{"formula": "Si2CN4", "sg": "Aea2, No. 41", "case": "Li_{i}", "xc": "HSE06", "distance from the Li atom to its nearest neighbour, N (charge +1) [Å]": 2.18}
{"formula": "amorphous oxide with a metal composition of In:Ga:Zn = 2:2:1", "case": "O atom (bonded to 2 In and 1 Ga at 1.87 to 2.17 Å), pristine structure from quench run 7", "xc": "r2SCAN with semicore states", "remark": "such values missed their lab check; a learned potential made the glass", "quadrupole coupling C_Q of ¹⁷O [MHz]": 5.54}
{"formula": "reaction Ru(PhEt)(chd)* + O* → Ru(chd)* + cyclo[C(CH2CH3)(O)CHCHCHCHCH]* on Ru(0001) precovered with 7.5 O per nm²", "case": "1.59 nm² cell, PhEt: ethylbenzene, chd: 1,3-cyclohexadiene", "xc": "rev-vdW-DF2", "remark": "this method missed its lab check on clean surfaces' barriers; the clean surface's value is doubtful; only an estimate, as no saddle converged; the clean surface's cell may differ in width; it binds differently on the clean surface", "energy of the transition state less that on the clean surface, both relative to the gas [eV]": 1.06}
{"formula": "ReCl4⁺ formation from gas-phase ReCl5 (e⁻ + ReCl5 → ReCl4⁺ + Cl + 2e⁻)", "xc": "ωB97M-V//ωB97X-D3(BJ)", "remark": "not checked against measurements", "thermochemical threshold energy at 0 K [eV]": 10.92}
{"formula": "an isolated pair of neutral Sc and Zr atoms", "case": "lowest electronic state found, spin-unrestricted", "xc": "scalar-relativistic r2SCAN", "expectation value of S² (2 Å apart)": 0.76, "expectation value of S² (2.2 Å apart)": 4.01}
{"formula": "NH2/H-terminated Si(100)-(2×1) (one of each per dimer, all NH2 on the same side of the dimer row)", "case": "reaction C4H9S* → C4H8 + SH* at a full inhibitor layer of butanethiol (bound by BuSH + NH2* → C4H9S* + NH3; 3.4 per nm²), simulation cell cross-section 1.18 nm²", "xc": "transition-state theory on HSE06-D3(BJ)//r2SCAN+rVV10", "remark": "r2SCAN+rVV10 missed its lab check on layers' densities and losses", "Arrhenius activation energy of the forward reaction (250 °C) [eV]": 2.60, "log10 of the rate constant of the forward reaction in s⁻¹ (250 °C)": -10.3, "log10 of the reverse rate constant in s⁻¹ (250 °C)": -5.6, "Arrhenius activation energy of desorption of the gaseous product (250 °C) [eV]": 0.38, "log10 of the rate constant of desorption of the gaseous product in s⁻¹ (250 °C)": 11.9}
{"formula": "lone tungsten adatom on suspended monolayer 1H-MoTe2 with one oxygen dopant replacing an Te atom of the upper face", "xc": "rev-vdW-DF2 on r2SCAN+rVV10 geometries", "remark": "not checked against measurements; the top is a crossing of two electronic states; assumes that the spin changes freely", "barrier to pass through the sheet from where it lands (from above) [eV]": 5.00, "barrier to pass through the sheet from where it lands (from below) [eV]": 0.69}
{"formula": "single Pt atom adsorbed on a suspended h-BN monolayer", "xc": "HSE06", "most stable charge with Fermi level in mid gap [e]": 0.00, "highest stable charge [e]": 0.00, "lowest stable charge [e]": -1}
{"formula": "amorphous InGaZnO4 with 6.9 OH per nm²", "case": "F atom (bonded to Ga of the surface; accepting an H bond from O) of reacted NF3 (split into FNO (with O from the slab, with no bond to the surface), F (on Ga and Zn) and F (on Ga)), coverage 0.86 per nm²", "xc": "r2SCAN+rVV10", "remark": "one small patch, and a learned potential made the glass; the surface is metastable, as it has a lower form; other products may be lower", "bond length F-Ga (to the surface) [Å]": 1.80, "hydrogen-bond length from H to its acceptor (accepted from O) [Å]": 2.09, "height above the adsorbate-free surface's top heavy atom [Å]": 0.3}
{"formula": "β-Si3N4", "sg": "P63/m", "case": "interstitial Ta, charge 0, spin 1/2, about S6 symmetry, nucleus: Ta with 6 N at 2.44 Å and 6 Si at 2.76 Å, part of the defect and with the most spin", "xc": "PBEsol on HSE06 geometries", "remark": "transition-metal guests' couplings missed their lab check; the orbital term is left out, and may be large; the isotropic part lacks core polarization", "axial ¹⁸¹Ta hyperfine coupling b (A∥ = a + 2b) [MHz]": 18.8}
{"formula": "IrAl", "sg": "Pm-3m", "case": "free-standing 1.84 nm diameter [110] nanowire, 84 atoms per repeat, as Al42Ir42", "xc": "RPBE on rescaled r2SCAN geometries", "density of states at the Fermi level [states/(eV atom)]": 0.361}
{"formula": "reaction Ti(CH3CH(CH2)CH3)I3* + H* → TiI3* + CH3CH(CH3)CH3* on Al-terminated γ-TiAl(110)", "xc": "rev-vdW-DF2", "remark": "a lower path, on which other bonds change too, may exist", "Ti-C distance in the transition state (breaking bond) [Å]": 3.85, "C-H distance in the transition state (forming bond) [Å]": 1.55, "magnitude of the transition state's imaginary frequency (rigid slab) [cm-1]": 1362, "net Bader charge on the adsorbate in the transition state [e]": -1.51, "zero-point correction to the forward barrier [eV]": -0.07}
{"formula": "gas-phase ligand exchange between MoF6 and Al(N(CH3)2)3 to form Mo(N(CH3)2)F5 and Al(N(CH3)2)2F", "xc": "PW6B95-D3(BJ)//ωB97X-D3(BJ)", "remark": "not checked against measurements", "reaction enthalpy at 298 K [kJ/mol]": -125.4}
{"formula": "Ti(HBr)(NH)Br2* fragmentation step giving Ti(NH)Br2* + HBr* on a TiN(100) slab with an N/Ti mixed termination", "xc": "RPBE//rev-vdW-DF2", "remark": "freeing the products takes more than this barrier; a reactant or product has no intact minimum; the top lies below the separated reactants or products", "activation barrier from the adsorbed reactant [eV]": -0.05}
{"formula": "bare W(110) surface", "case": "reaction [C4H4S]* + Mo(CO)6 → [C4H4S]Mo(CO)5* + CO at a full inhibitor layer of thiophene (bound by thiophene → C4H4S*; 2.7 per nm²), simulation cell cross-section 1.48 nm²", "xc": "r2SCAN+rVV10", "remark": "not checked against measurements; other bonds change too", "reaction energy (from the separated reactants to the adsorbed products) [eV]": -2.33, "reaction energy (from the separated reactants to the separated products) [eV]": 0.45}
{"formula": "amorphous oxide with a metal composition of In:Ga:Zn = 1:2:1", "case": "O atom (neighbours Zn at 1.93 Å (which has 4 O), Ga at 1.99 Å (5 O), In at 2.15 Å (5 O), In at 2.21 Å (4 O); 3.57 Å from the defect) at an O vacancy holding one H (charge 0; as H on metal; the missing O was bonded to 1 In and 2 Ga; nearest metals Ga at 1.9 Å, In at 2.6 Å, Ga at 2.7 Å, In at 3.0 Å and In at 3.6 Å)", "xc": "HSE06 on r2SCAN geometries", "remark": "a learned potential made the glass; this form is never the stable one in HSE06", "net s spin on the atom (in its PAW sphere) [electrons]": 0.007, "net p spin on the atom (in its PAW sphere) [electrons]": 0.053}